First-principles data

* Ba3SiI2 in Fddd, (010) surface, ending in Ba over BaSiI2, from the bulk band edges: r²SCAN+rVV10 electron affinity 2.28 eV
* Ba3 Ca1 O6 Pd1(02-21) slab in R-3c, rhombohedral, O-terminated, with O and Ba beneath, from the bulk band edges: HSE electron affinity 1.70 eV